First-principles data

1. CoRh in P-6m2: PET-OMat-S (machine-learned potential) G_H 107.6 GPa, aggregate Young's modulus Y (VRH) 257.5 GPa, elastic stiffness coefficient c11 300.8 GPa, elastic stiffness coefficient c12 64.35 GPa, elastic stiffness coefficient c13 57.19 GPa, elastic stiffness coefficient c33 312.9 GPa
2. Fe4Ni5Pt in P2/m: SevenNet-0 (machine-learned potential) G_H 49.81 GPa, aggregate Young's modulus Y (VRH) 137.1 GPa, isotropic Poisson ratio (VRH) 0.376, polycrystalline longitudinal sound velocity 4.988 km s⁻¹, polycrystalline shear wave velocity 2.222 km s⁻¹, θ_D from elastic constants 328.6 K
3. CN2Nb3 in P-3m1: MACE-MPA-0 (machine-learned potential) G_H 79.42 GPa, aggregate Young's modulus Y (VRH) 220.3 GPa, elastic stiffness coefficient c11 451.4 GPa, elastic stiffness coefficient c12 249.0 GPa, elastic stiffness coefficient c13 287.9 GPa, elastic stiffness coefficient c33 378.6 GPa
4. AlGa2O6Sc in R3: MACE-MPA-0 (machine-learned potential) G_H 84.65 GPa, aggregate Young's modulus Y (VRH) 220.3 GPa, elastic stiffness coefficient c11 347.3 GPa, elastic stiffness coefficient c12 159.6 GPa, elastic stiffness coefficient c13 103.6 GPa, elastic stiffness coefficient c33 266.4 GPa
5. B2NP in R3m: GGA-PBE G_H 180.8 GPa, aggregate Young's modulus Y (VRH) 419.9 GPa, elastic stiffness coefficient c11 414.8 GPa, elastic stiffness coefficient c12 90.42 GPa, elastic stiffness coefficient c13 68.05 GPa
6. B4Fe3Os in Pm: PET-OMat-S (machine-learned potential) G_H 108.5 GPa, aggregate Young's modulus Y (VRH) 282.5 GPa
7. AlBNP in P-6m2: PET-MAD-S 1.6+D3(BJ) (machine-learned potential) G_H 48.88 GPa, aggregate Young's modulus Y (VRH) 122.4 GPa, elastic stiffness coefficient c11 454.3 GPa, elastic stiffness coefficient c12 160.0 GPa, elastic stiffness coefficient c13 -6.50 GPa, elastic stiffness coefficient c33 31.79 GPa
8. CuIn2LiS4 in I-4: PET-OMAD-S (machine-learned potential) G_H 19.92 GPa, aggregate Young's modulus Y (VRH) 53.18 GPa, elastic stiffness coefficient c11 67.60 GPa, elastic stiffness coefficient c12 44.79 GPa, elastic stiffness coefficient c13 46.59 GPa, elastic stiffness coefficient c33 71.59 GPa